Q: What does r2SCAN+rVV10 give for trigonal La2O3(0001)/Fe(111) (remark: an idealized interface; this method failed its lab check)?
A: The inverse areal capacitance of the interface with ions free to relax is 0.4 m²/F and the relaxed-ion equivalent oxide thickness change ΔEOT is 0.1 Å.

Task: estimate the r2SCAN+rVV10 result for AlN(10-10)/IrO2(110) (remark: an idealized interface; this method failed its lab check).
Answer: inverse areal capacitance of the interface with ions free to relax 0.7 m²/F and relaxed-ion equivalent oxide thickness change ΔEOT 0.2 Å

Task: estimate the r2SCAN+rVV10 result for LaOF(001)/WC(10-10) (remark: an idealized interface; this method failed its lab check).
Answer: inverse areal capacitance of the interface with ions free to relax 0.1 m²/F and relaxed-ion equivalent oxide thickness change ΔEOT 0.0 Å

Task: estimate the r2SCAN+rVV10 result for Si2CN4(100)/Pd(111) (remark: an idealized interface; this method failed its lab check).
Answer: inverse areal capacitance of the interface with ions free to relax -1.9 m²/F and relaxed-ion equivalent oxide thickness change ΔEOT -0.7 Å

Q: What does r2SCAN+rVV10 give for AlGaN2(100)/MoN(11-20) (remark: an idealized interface; this method failed its lab check)?
A: The inverse areal capacitance of the interface with ions free to relax is -0.3 m²/F and the relaxed-ion equivalent oxide thickness change ΔEOT is -0.1 Å.

Task: estimate the r2SCAN+rVV10 result for PbZrO3(001) (distorted by relaxation)/TiC(100) (remark: it rests on a soft mode; an idealized interface; this method failed its lab check).
Answer: inverse areal capacitance of the interface with ions free to relax 0.7 m²/F and relaxed-ion equivalent oxide thickness change ΔEOT 0.2 Å

Task: estimate the r2SCAN+rVV10 result for LaOCl(001)/bcc W(100) (remark: an idealized interface; this method failed its lab check).
Answer: inverse areal capacitance of the interface with ions free to relax -1.0 m²/F and relaxed-ion equivalent oxide thickness change ΔEOT -0.3 Å

Task: estimate the r2SCAN+rVV10 result for Aea2 Si2CN4(100) on Fm-3m Rh(111) (remark: an idealized interface; this method failed its lab check).
Answer: inverse areal capacitance of the interface with ions free to relax -1.7 m²/F and relaxed-ion equivalent oxide thickness change ΔEOT -0.6 Å

Q: What does r2SCAN+rVV10 give for P41212 TeO2(101) on Fm-3m Pd(110) (remark: an idealized interface; this method failed its lab check)?
A: The inverse areal capacitance of the interface with ions free to relax is -0.5 m²/F and the relaxed-ion equivalent oxide thickness change ΔEOT is -0.2 Å.

Task: estimate the r2SCAN+rVV10 result for Cm ScAl3N4(010) on Fm-3m Ag(111) (remark: an idealized interface; this method failed its lab check).
Answer: inverse areal capacitance of the interface with ions free to relax -1.0 m²/F and relaxed-ion equivalent oxide thickness change ΔEOT -0.4 Å

Task: estimate the r2SCAN+rVV10 result for ZnGa2O4(110)/FeCo(110) (remark: an idealized interface; this method failed its lab check).
Answer: inverse areal capacitance of the interface with ions free to relax -1.3 m²/F and relaxed-ion equivalent oxide thickness change ΔEOT -0.5 Å

Task: estimate the r2SCAN+rVV10 result for P31c Si3N4(10-10) on Im-3m Fe(110) (remark: an idealized interface; this method failed its lab check).
Answer: inverse areal capacitance of the interface with ions free to relax -0.9 m²/F and relaxed-ion equivalent oxide thickness change ΔEOT -0.3 Å

Task: estimate the r2SCAN+rVV10 result for ZnGa2O4(100)/Mo2N(001) (remark: an idealized interface; this method failed its lab check).
Answer: inverse areal capacitance of the interface with ions free to relax -0.1 m²/F and relaxed-ion equivalent oxide thickness change ΔEOT 0.0 Å

Q: What does r2SCAN+rVV10 give for BaZrO3(110)/Ni(110) (remark: it rests on a soft mode; an idealized interface; this method failed its lab check)?
A: The inverse areal capacitance of the interface with ions free to relax is 0.1 m²/F and the relaxed-ion equivalent oxide thickness change ΔEOT is 0.0 Å.

Q: What does r2SCAN+rVV10 give for BeO(10-10)/Rh(100) (remark: an idealized interface; this method failed its lab check)?
A: The inverse areal capacitance of the interface with ions free to relax is -1.0 m²/F and the relaxed-ion equivalent oxide thickness change ΔEOT is -0.4 Å.

Q: What does r2SCAN+rVV10 give for ferroelectric orthorhombic ZrO2(100)/Nb(100) (remark: an idealized interface; this method failed its lab check)?
A: The inverse areal capacitance of the interface with ions free to relax is -0.3 m²/F and the relaxed-ion equivalent oxide thickness change ΔEOT is -0.1 Å.

Q: What does r2SCAN+rVV10 give for YAlO3(100)/Ag(110) (remark: an idealized interface; this method failed its lab check)?
A: The inverse areal capacitance of the interface with ions free to relax is 1.9 m²/F and the relaxed-ion equivalent oxide thickness change ΔEOT is 0.7 Å.

Q: What does r2SCAN+rVV10 give for SiO2(101) (P41212)/TiAl(101) (remark: an idealized interface; this method failed its lab check)?
A: The inverse areal capacitance of the interface with ions free to relax is -2.3 m²/F and the relaxed-ion equivalent oxide thickness change ΔEOT is -0.8 Å.

Q: What does r2SCAN+rVV10 give for P21 HfZrO4(001) on Im-3m Mo(100) (remark: an idealized interface; this method failed its lab check)?
A: The inverse areal capacitance of the interface with ions free to relax is 0.0 m²/F and the relaxed-ion equivalent oxide thickness change ΔEOT is 0.0 Å.

Q: What does r2SCAN+rVV10 give for Ta2O5(100)/Rh(111) (remark: an idealized interface; this method failed its lab check)?
A: The inverse areal capacitance of the interface with ions free to relax is -1.2 m²/F and the relaxed-ion equivalent oxide thickness change ΔEOT is -0.4 Å.

Task: estimate the r2SCAN+rVV10 result for Ca(OH)2(0001)/hexagonal Co(0001) (remark: an idealized interface; this method failed its lab check).
Answer: inverse areal capacitance of the interface with ions free to relax -5.0 m²/F and relaxed-ion equivalent oxide thickness change ΔEOT -1.7 Å

Task: estimate the r2SCAN+rVV10 result for La2SiO5(100)/Cu(110) (remark: an idealized interface; this method failed its lab check).
Answer: inverse areal capacitance of the interface with ions free to relax 0.4 m²/F and relaxed-ion equivalent oxide thickness change ΔEOT 0.2 Å